crystal	symmetry	method	formation energy [eV/atom]
C10H8Cl2CuN2	C2/c	r2SCAN+rVV10	-0.12